Calculated properties

DFT-r2SCAN gives a neutral cadmium vacancy (VCd) (site 1 of 2) in Zn3CdO4 in Pm, no. 6 (32-atom supercell) a mean outward shift of the defect site's first shell of neighbours of 0.114 Å and a largest shift of a host atom of 0.261 Å.

DFT-r2SCAN predicts that a neutral antimony-on-silver antisite (SbAg) (site 5 of 6) in Sn3CuAg11Sb in Pmm2, no. 25 (32-atom supercell) has a mean outward shift of the defect site's first shell of neighbours of 0.087 Å and a largest shift of a host atom of 0.224 Å.

DFT-r2SCAN predicts that a neutral Al-on-As antisite (next to 2 Al and 2 In) in InAl4P2As3 in I-4m2 (30-atom cell) has a mean outward shift of the defect site's first shell of neighbours of 0.050 Å and a largest shift of a host atom of 0.237 Å.

DFT-r2SCAN predicts that a neutral Nb-on-Au antisite in Nb4AuZnC2 in P-6m2 (32-atom cell) has a mean outward shift of the defect site's first shell of neighbours of -0.003 Å and a largest shift of a host atom of 0.056 Å.

DFT-r2SCAN gives a neutral tantalum-on-zirconium antisite (TaZr) in Ta2ZrN4 in Cmcm, no. 63 (42-atom supercell) a mean outward shift of the defect site's first shell of neighbours of -0.100 Å and a largest shift of a host atom of 0.240 Å.

DFT-HSE06 gives a neutral Tl vacancy (site 2 of 2) in SrTl2SnCl6 in R3 (30-atom cell) a mean outward shift of the defect site's first shell of neighbours of 0.278 Å and a largest shift of a host atom of 1.567 Å.

DFT-r2SCAN predicts that a neutral aluminum-on-platinum antisite (AlPt) in Al4Pt4Sr3 in I-42m, no. 121 (33-atom supercell) has a mean outward shift of the defect site's first shell of neighbours of 0.085 Å and a largest shift of a host atom of 0.195 Å.

DFT-r2SCAN gives a neutral N vacancy (next to 2 Ti and 4 Zr) in Hf3Zr3Ti2N8 in Cm (48-atom cell) a mean outward shift of the defect site's first shell of neighbours of 0.067 Å and a largest shift of a host atom of 0.127 Å.